DFT results

compound, symmetry, system, theory, remark, conduction band minimum below the vacuum level [eV], measured
Ge, P43212, "(001) surface, 5.3 Å film, hydrogen-capped", HSE06@PBE, -, 3.05, -
t-hafnium dioxide, -, "(100) face, 8.9-Å-thick slab", DFT-PBE, -, 1.68, HfO2 (phase not stated): electron affinity 2.7 eV
platinum(IV) sulfide, No. 164, "nanosheet, 2L", DFT-HSE06, -, 4.58, -
gallium(II) selenide, -, nanosheet, DFT-PBEsol, -, 3.78, -
antimony(III) bromide, No. 148, "nanosheet, 4L", PBE+D3(BJ), -, 4.21, -
Al₅PAs₄, No. 160, "(112̄0) face, 8.0-Å-thick slab", HSE03, -, 4.09, -
WSeTe, No. 160, "nanosheet, 1L nanosheet", PBE+D3(BJ), doubtful, 3.11, -
In₅GaSe₆, No. 8, "nanosheet, 1L nanosheet", PBE+D3(BJ), doubtful, 4.28, -
germanium monotelluride, -, "slab cut parallel to the (112̄0) plane, ca. 13 Å thick, outermost germanium exchanged for lead", PBE0@PBE, -, 3.28, -
BiSbSe₂Te, No. 160, "nanosheet, 3L", r2SCAN+rVV10, -, 4.72, -
WMoSe₄, No. 51, "nanosheet, 2L", optB88-vdW, -, 4.01, -
SnSiO₄, No. 113, "(100) face, 6.7-Å-thick slab", DFT (LDA), -, 6.05, -
GaAl₅N₆, No. 157, "(101̄0) face, 14.1-Å-thick slab", DFT (LDA), -, 3.19, -
zinc blende gallium(III) arsenide, No. 216, "(110) face, 6.0-Å-thick slab", PBE+D3(BJ), -, 4.69, "electron affinity 4.07 eV (single crystal, (110) face, photoelectric threshold minus gap)"
CdI2-type germanium(II) iodide, No. 164, "nanosheet, 1L nanosheet", HSE06@PBE, -, 3.37, -
boron antimonide, -, "slab cut parallel to the (110) plane, ca. 8 Å thick", DFT (LDA), -, 4.73, -